Calculated properties

r²SCAN+U gives trigonal Bi₂UO₆ (space group P3̄m1) a bulk elastic modulus of 162 GPa.